- (010)-oriented orthorhombic molybdenum hemicarbide surface, film thickness 6.1 Å: GGA-PBE density of states within about 0.2 eV of the Fermi level 0.790 states/eV per atom
- zinc-blende SiGe [F-43m], (110) surface, 5.9 Å film, hydrogen-capped: r²SCAN electron affinity 3.1 eV
- (112̄0)-oriented CdHgSTe surface [R3m, No. 160], film thickness 4.4 Å: DFT-LDA electron affinity 3.8 eV
- (010)-oriented AuAg surface [Pmmn, No. 59], film thickness 12.1 Å: GGA-PBE (remark: doubtful: it includes the strain energy of another functional's geometry) surface energy 0.8 J/m2
- (100)-oriented RhCuAl₄ surface [I422, No. 97], film thickness 12.1 Å: PET-OMAD-S (machine-learned potential) surface energy 1.7 J/m2
- tungsten(IV) telluride, neutral vacant W site in a sheet, 36-atom supercell, Te-rich conditions: GGA-PBE defect formation energy 3.1 eV
- breithauptite (nickel monoantimonide) [P6₃/mmc, No. 194], (101̄0)-oriented surface, film thickness 6.8 Å: DFT-LDA theoretical band gap 0.0 eV
- TeSe₅ [C2, No. 5]: GGA-PBE mean distance from Se to its 2 nearest neighbours 2.463 Å